Within LAK ΔSCF on r2SCAN geometries, a Ga atom (neighbours O at 1.83, 1.88 and 1.88 Å; H at 1.63 Å; nearest metal Ga at 3.14 Å; 1.63 Å from the defect) at an O vacancy holding two H (charge 0; as two H on metals; the missing O was bonded to 2 In and 1 Ga; nearest metals In at 1.8 Å, Ga at 2.0 Å, In at 2.9 Å, Zn at 3.1 Å and In at 3.3 Å) in amorphous In-Ga-Zn oxide (In:Ga:Zn = 3:1:1) (remark: not checked against measurements; a learned potential made the glass; includes a lasting rearrangement of the glass) is found to have a Ga 2p XPS binding energy shift vs. the mean over Ga atoms in the defect-free film of 0.40 eV.
Within r2SCAN ΔSCF, a Ga atom (neighbours O at 1.95, 1.98, 1.99, 1.99 and 2.01 Å; H at 1.75 Å; nearest metal In at 2.97 Å; 1.75 Å from the defect) at an O vacancy holding one H (charge -1; as H on metal; the missing O was bonded to 2 In and 1 Ga; nearest metals Ga at 1.5 Å, In at 2.0 Å, In at 2.6 Å, In at 3.2 Å and Ga at 3.2 Å) in amorphous In-Ga-O with In:Ga = 2:1 (remark: not checked against measurements; a learned potential made the glass; it may ionize in a larger cell; metals trap two of the electrons, and in HSE06 such forms are almost never as stable as charge +1; without the cell's charged background, about 0.2 eV higher per unit of positive charge) is found to have a Ga 2p XPS binding energy shift vs. the mean over Ga atoms in the defect-free film of -0.46 eV.
A Ga atom (with a share of the trapped electrons; neighbours O at 1.87, 1.89 and 1.95 Å; nearest metal Ga at 2.43 Å; 1.6 Å from the defect) at an O vacancy holding one H (charge -1; as H on metal; the missing O was bonded to 3 Ga and 1 Zn; nearest metals Ga at 1.6 Å, Ga at 1.7 Å, Ga at 2.3 Å, Zn at 2.6 Å and Ga at 3.4 Å) in amorphous Ga-Zn-O with Ga:Zn = 5:1 was studied in LAK ΔSCF on r2SCAN geometries (remark: not checked against measurements; a learned potential made the glass; metals trap two of the electrons; without the cell's charged background, about 0.2 eV higher per unit of positive charge), where its Ga 2p XPS binding energy shift vs. the mean over Ga atoms in the defect-free film equals -0.75 eV.
A Ga atom (neighbours O at 1.81, 1.82 and 1.83 Å; H at 1.68 Å; nearest metal Ga at 2.96 Å; 1.68 Å from the defect) at an O vacancy holding one H (charge +1; as H on metal; the missing O was bonded to 3 Ga; nearest metals Ga at 1.9 Å, Ga at 1.9 Å, Ga at 2.2 Å, Ga at 3.2 Å and Ga at 3.4 Å) in amorphous Ga2O3 was studied in LAK ΔSCF on r2SCAN geometries (remark: not checked against measurements; a learned potential made the glass; without the cell's charged background, about 0.2 eV higher per unit of positive charge), where its Ga 2p XPS binding energy shift vs. the mean over Ga atoms in the defect-free film equals 0.15 eV.
Within HSE06 ΔSCF, a Ga atom (bonded to 1 H at 1.65 Å and 3 N at 1.93 to 1.95 Å; bonded to the added H; 0.9 Å into the GaN from the interface at the Ga face (0001) of GaN) at an O vacancy with added H (charge +1; 0.7 Å into the amorphous Al2O3 from the interface at the Ga face (0001) of GaN) in a stack of Al2O3/GaN(0001) (remark: atoms' shifts narrowly missed their lab check; one small model of the interface; the glass has partly ordered) is found to have a Ga 2p CLS vs. the same atom with the defect absent of 0.41 eV.
Within r2SCAN ΔSCF, a Ga atom (with a share of the trapped electrons; neighbours O at 1.84, 1.90 and 1.93 Å; nearest metal Ga at 2.62 Å; 1.62 Å from the defect) at an O vacancy with one H 2.3 Å away (charge -1; as H on metal; the missing O was bonded to 1 In and 3 Ga; the metals nearest to the vacant site are Ga at 1.6 Å, Ga at 1.7 Å, Ga at 2.3 Å, In at 2.7 Å and Ga at 3.3 Å) in amorphous In-Ga-O with In:Ga = 1:2 (remark: not checked against measurements; a learned potential made the glass; metals trap two of the electrons, and in HSE06 such forms are almost never as stable as charge +1; without the cell's charged background, about 0.2 eV higher per unit of positive charge) is found to have a Ga 2p XPS binding energy shift vs. the mean over Ga atoms in the defect-free film of -0.60 eV.
Within r2SCAN ΔSCF, a Ga atom (with a share of the trapped electrons; neighbours O at 1.88, 1.91 and 1.93 Å; nearest metal In at 2.66 Å; 1.38 Å from the defect) at an O vacancy (charge 0; the missing O was bonded to 1 In and 2 Ga; nearest metals Ga at 1.4 Å, In at 2.0 Å, Ga at 2.7 Å, Ga at 2.9 Å and Ga at 3.3 Å) in amorphous In-Ga-O with In:Ga = 1:5 (remark: not checked against measurements; a learned potential made the glass) is found to have a Ga 2p XPS binding energy shift vs. the mean over Ga atoms in the defect-free film of -0.50 eV.
The V_P–Mg_Ga pair in gallium(III) phosphide (GaP) (charge 0, atom: Ga with 3 P at 2.38 to 2.41 Å, 2.1 Å from the defect) was studied in PBEsol ΔSCF on r2SCAN geometries (remark: such values missed their lab check, which had only other elements; one k-point can split like atoms by about 0.3 eV; less sure, as charge may have moved towards the hole), where its Ga 2p XPS chemical shift relative to the defect-free host equals -0.11 eV.
Within HSE06 ΔSCF on r2SCAN geometries, the nearest metal to an H on metal at an O vacancy holding one H (charge -1; with two electrons trapped on metals) in amorphous Ga-Zn-O with Ga:Zn = 1:2 (remark: not checked against measurements; a learned potential made the glass; without the cell's charged background, about 0.2 eV higher per unit of positive charge; some sites may ionize in a larger cell; some sites include a lasting rearrangement of the glass; most sites are probably less stable than at charge +1) is found to have an average Ga 2p chemical shift at 10 gallium sites from the mean gallium binding energy in the defect-free film of -0.11 eV, a minimum Ga 2p core-level binding-energy shift over 10 Ga sites (relative to the Ga mean in the defect-free film) of -0.67 eV, a ΔBE(Ga 2p) relative to the Ga mean in the defect-free film (max of 10 Ga sites) of 0.74 eV, an average Zn 2p chemical shift at 13 zinc sites from the mean zinc binding energy in the defect-free film of -0.08 eV, a minimum Zn 2p core-level binding-energy shift over 13 Zn sites (relative to the Zn mean in the defect-free film) of -0.31 eV and a ΔBE(Zn 2p) relative to the Zn mean in the defect-free film (max of 13 Zn sites) of 0.27 eV.
Within HSE06 ΔSCF on r2SCAN geometries, the V_Sb–V_Ga pair in gallium antimonide (GaSb) (charge -2, atom: Ga with 3 Sb at 2.61 to 2.62 Å, 3.2 Å from the defect) (remark: such values missed their lab check, which had only other elements; one k-point can split like atoms by about 0.3 eV) is found to have a Ga 2p XPS chemical shift relative to the defect-free host of 0.27 eV.
A Ga atom (neighbours O at 1.89, 1.91, 1.94 and 1.99 Å; H at 1.67 Å; nearest metal Ga at 2.88 Å; 1.67 Å from the defect) at interstitial H (charge -1; as H on metal; nearest metals Ga at 1.7 Å, Zn at 1.7 Å, Zn at 2.7 Å, Ga at 3.3 Å and Ga at 3.3 Å) in amorphous InGaZnO4 was studied in LAK ΔSCF on r2SCAN geometries (remark: not checked against measurements; a learned potential made the glass; usually not the lowest form at this charge; includes a lasting rearrangement of the glass; without the cell's charged background, about 0.2 eV higher per unit of positive charge), where its Ga 2p XPS binding energy shift vs. the mean over Ga atoms in the defect-free film equals -0.03 eV.
A Ga atom (neighbours O at 1.81, 1.82, 1.83 and 1.86 Å; nearest metal Zn at 2.81 Å; 2.29 Å from the defect) at interstitial H (charge +1; as a hydroxyl; nearest metals Ga at 2.3 Å, Ga at 2.3 Å, Zn at 2.4 Å, Ga at 2.7 Å and Zn at 3.0 Å) in amorphous Ga-Zn-O with Ga:Zn = 1:1 was studied in r2SCAN ΔSCF (remark: not checked against measurements; a learned potential made the glass; includes a lasting rearrangement of the glass; without the cell's charged background, about 0.2 eV higher per unit of positive charge), where its Ga 2p XPS binding energy shift vs. the mean over Ga atoms in the defect-free film equals -0.14 eV.
Within LAK ΔSCF on r2SCAN geometries, a Ga atom (neighbours O at 1.83, 1.85, 1.96 and 1.99 Å; nearest metal Zn at 2.68 Å; 2.74 Å from the defect) at an O vacancy (charge +2; the missing O was bonded to 3 Ga; nearest metals Ga at 2.7 Å, Ga at 2.7 Å, Ga at 3.3 Å, Zn at 3.3 Å and Ga at 3.3 Å) in amorphous Ga-Zn-O with Ga:Zn = 2:1 (remark: not checked against measurements; a learned potential made the glass; without the cell's charged background, about 0.2 eV higher per unit of positive charge) is found to have a Ga 2p XPS binding energy shift vs. the mean over Ga atoms in the defect-free film of 0.51 eV.
Within r2SCAN ΔSCF, a Ga atom (with a share of the trapped electrons; neighbours O at 1.88, 1.92, 1.93 and 2.19 Å; nearest metal In at 2.85 Å; 1.76 Å from the defect) at an O vacancy holding one H (charge -1; as H on metal; the missing O was bonded to 1 In, 1 Ga and 1 Zn; nearest metals In at 1.7 Å, Ga at 1.8 Å, Ga at 2.7 Å, Ga at 3.1 Å and In at 3.7 Å) in non-crystalline In–Ga–Zn oxide with [In]:[Ga]:[Zn] = 3:2:1 (remark: not checked against measurements; a learned potential made the glass; metals trap two of the electrons, and in HSE06 such forms are almost never as stable as charge +1; includes a lasting rearrangement of the glass; without the cell's charged background, about 0.2 eV higher per unit of positive charge) is found to have a Ga 2p XPS binding energy shift vs. the mean over Ga atoms in the defect-free film of -0.49 eV.
Ca on Ga's site next to a vacancy of N in wurtzite GaN (P63mc) (charge +2, atom: Ga with 3 N at 1.86 to 1.87 Å, 2.4 Å from the defect) was studied in HSE06 ΔSCF on r2SCAN geometries (remark: such values missed their lab check, which had only other elements), where its Ga 2p XPS chemical shift relative to the defect-free host equals 1.81 eV.
A Ga atom (with a share of the trapped electrons; neighbours O at 1.97, 2.01 and 2.04 Å; nearest metal Zn at 2.90 Å; 1.65 Å from the defect) at an O vacancy with one H 3.1 Å away (charge -1; as H on metal; the missing O was bonded to 3 Ga; the metals nearest to the vacant site are Ga at 1.6 Å, Ga at 2.3 Å, Ga at 2.6 Å, Ga at 3.0 Å and Zn at 3.2 Å) in non-crystalline In–Ga–Zn oxide with [In]:[Ga]:[Zn] = 1:4:1 was studied in HSE06 ΔSCF on r2SCAN geometries (remark: not checked against measurements; a learned potential made the glass; it may ionize in a larger cell; metals trap two of the electrons, and in HSE06 such forms are almost never as stable as charge +1; includes a lasting rearrangement of the glass; without the cell's charged background, about 0.2 eV higher per unit of positive charge), where its Ga 2p XPS binding energy shift vs. the mean over Ga atoms in the defect-free film equals -1.47 eV.
Within HSE06 ΔSCF on r2SCAN geometries, a Ga atom (with a share of the trapped electrons; neighbours O at 1.88, 1.88 and 1.94 Å; nearest metal In at 2.67 Å; 1.5 Å from the defect) at an O vacancy (charge 0; the missing O was bonded to 1 In and 2 Ga; nearest metals Ga at 1.5 Å, In at 1.6 Å, Ga at 2.6 Å, Ga at 3.3 Å and In at 3.4 Å) in amorphous In-Ga oxide (In:Ga = 1:1) (remark: not checked against measurements; a learned potential made the glass) is found to have a Ga 2p XPS binding energy shift vs. the mean over Ga atoms in the defect-free film of -0.19 eV.
A Ga atom (with a share of the trapped electrons; neighbours O at 1.86, 1.88 and 1.91 Å; nearest metal In at 2.76 Å; 1.31 Å from the defect) at an O vacancy with one H 3.9 Å away (charge -1; as H on metal; the missing O was bonded to 2 Ga and 1 Zn; the metals nearest to the vacant site are Ga at 1.3 Å, Ga at 2.1 Å, In at 2.1 Å, Ga at 3.3 Å and Ga at 3.4 Å) in non-crystalline In–Ga–Zn oxide with [In]:[Ga]:[Zn] = 1:2:1 was studied in LAK ΔSCF on r2SCAN geometries (remark: not checked against measurements; a learned potential made the glass; metals trap two of the electrons, and in HSE06 such forms are almost never as stable as charge +1; without the cell's charged background, about 0.2 eV higher per unit of positive charge), where its Ga 2p XPS binding energy shift vs. the mean over Ga atoms in the defect-free film equals -0.58 eV.
A Ga atom (bonded to 1 H at 1.90 Å and 4 N at 1.93 to 2.02 Å; bonded to the added H; 3.3 Å into the Al0.25Ga0.75N from the interface at the metal face (0001) of Al0.25Ga0.75N) at interstitial H (charge -1; 2.6 Å into the Al0.25Ga0.75N from the interface at the metal face (0001) of Al0.25Ga0.75N) in a stack of Al0.25Ga0.75N with Si3N4 films on its polar faces was studied in HSE06 ΔSCF (remark: atoms' shifts narrowly missed their lab check; one small model of the interface), where its Ga 2p BE shift (reference: mean line position inside defect-free Al0.25Ga0.75N) equals -0.85 eV.
A Ga atom (neighbours O at 1.91, 1.92 and 2.04 Å; H at 1.53 Å; nearest metal Ga at 3.15 Å; 1.53 Å from the defect) at an O vacancy with one H 2.5 Å away (charge -1; as H on metal; the missing O was bonded to 2 Ga and 1 Zn; the metals nearest to the vacant site are Ga at 1.4 Å, Zn at 1.6 Å, Ga at 2.9 Å, Ga at 3.4 Å and Zn at 3.4 Å) in non-crystalline In–Ga–Zn oxide with [In]:[Ga]:[Zn] = 2:3:1 was studied in HSE06 ΔSCF on r2SCAN geometries (remark: not checked against measurements; a learned potential made the glass; metals trap two of the electrons, and in HSE06 such forms are almost never as stable as charge +1; without the cell's charged background, about 0.2 eV higher per unit of positive charge), where its Ga 2p XPS binding energy shift vs. the mean over Ga atoms in the defect-free film equals 0.24 eV.
Within r2SCAN ΔSCF, a Ga atom (with a share of the trapped electrons; neighbours O at 1.91, 1.92 and 1.95 Å; nearest metal In at 2.82 Å; 2.52 Å from the defect) at an O vacancy holding one H (charge -1; as H on metal; the missing O was bonded to 2 In, 1 Ga and 1 Zn; nearest metals Zn at 2.0 Å, In at 2.2 Å, In at 2.3 Å, Ga at 2.5 Å and Ga at 3.3 Å) in amorphous In-Ga-Zn oxide (In:Ga:Zn = 4:1:1) (remark: not checked against measurements; a learned potential made the glass; it may ionize in a larger cell; metals trap two of the electrons, and in HSE06 such forms are almost never as stable as charge +1; without the cell's charged background, about 0.2 eV higher per unit of positive charge) is found to have a Ga 2p XPS binding energy shift vs. the mean over Ga atoms in the defect-free film of -0.59 eV.
The Ge_Al–Ga_Al pair in aluminum nitride (AlN) (charge +1, atom: Ga with 4 N at 1.93 to 1.98 Å, part of the defect) was studied in r2SCAN ΔSCF (remark: such values missed their lab check, which had only other elements), where its Ga 2p XPS chemical shift vs. Ga on the Al site (q = 0) equals 0.57 eV, its initial-state Ga 2p binding-energy shift with respect to the Ga_Al defect with charge 0 equals 0.58 eV and its core-hole screening contribution to the Ga 2p binding-energy shift with respect to substitutional Ga_Al with charge 0 equals -0.01 eV.
A Ga atom (bonded to 4 O at 1.81 to 1.95 Å; 2.4 Å from the defect's centre; 4.0 Å into the β-Ga2O3 from the interface) at interstitial H (charge +1; 4.0 Å into the β-Ga2O3 from the interface) in a stack of amorphous Al2O3 on β-Ga2O3(-201) was studied in r2SCAN ΔSCF on HSE06 geometries (remark: atoms' shifts narrowly missed their lab check; one small model of the interface; the glass has partly ordered), where its Ga 2p CLS vs. the same atom with the defect absent equals 0.73 eV.
Ga on Si's site next to interstitial F in 4H-SiC (P63mc) (4H polytype, charge 0, on the Si site with 4 C at 1.89 to 1.90 Å, atom: Ga with 1 F at 1.83 Å, 3 C at 1.91 to 1.96 Å and 1 Si at 2.64 Å, part of the defect) was studied in PBEsol ΔSCF on r2SCAN geometries (remark: such values missed their lab check, which had only other elements), where its Ga 2p XPS chemical shift vs. Ga on the Si site (q = -1) equals 1.12 eV.
The Sc_Mg–Ga_Mg pair in magnesia (MgO) (charge 0, atom: Ga with 6 O at 2.13 to 2.47 Å, part of the defect) was studied in HSE06 ΔSCF on r2SCAN geometries (remark: such values missed their lab check, which had only other elements), where its Ga 2p XPS chemical shift vs. Ga on the Mg site (q = +1) equals -2.18 eV.
A Ga atom (with a share of the trapped electrons; neighbours O at 1.86, 1.90, 1.91 and 2.10 Å; nearest metal In at 2.74 Å; 1.76 Å from the defect) at an O vacancy (charge 0; the missing O was bonded to 1 In and 2 Ga; nearest metals Ga at 1.8 Å, In at 1.8 Å, Ga at 2.8 Å, Ga at 3.3 Å and Zn at 3.3 Å) in non-crystalline In–Ga–Zn oxide with [In]:[Ga]:[Zn] = 1:3:2 was studied in LAK ΔSCF on r2SCAN geometries (remark: not checked against measurements; a learned potential made the glass), where its Ga 2p XPS binding energy shift vs. the mean over Ga atoms in the defect-free film equals -0.66 eV.